Computed values

formula  system  theory  remark  result
Si(100)-(2×1):H with one H on each dimer atom  etch step (*Si)2(*SiH)SiH + H2O(g) → (*Si)2SiH(OH) + *SiH2 (H2O breaking the Si-Si dimer bond), surface unit cell of 1.18 nm²  rev-vdW-DF2//r2SCAN+rVV10  r2SCAN+rVV10 missed its lab check on barriers  reaction barrier with respect to the adsorbed reactant 1.27 eV; ΔE_TS (relative to the separated reactants) 1.06 eV; reverse reaction barrier 1.77 eV; overall activation barrier (maximum energy increase from any state to a subsequent one) 1.27 eV
methylated a-SiO2 representing SiOCH, with surface densities of 2.8 nm⁻² for Si-CH3 and 1.4 nm⁻² for OH  reaction O-H* + Mo(NMe2)4 → O-Mo(NMe2)3* + HNMe2 (Mo(NMe2)4 = tetrakis(dimethylamido)molybdenum), 1.45 nm² surface unit cell  HSE06-D3(BJ)//r2SCAN+rVV10  r2SCAN+rVV10 missed its lab check on barriers; one patch of a glass that a learned potential made; the slab may have a lower form  energy barrier with respect to the adsorbed state 0.14 eV; saddle-point energy relative to the isolated reactants -0.89 eV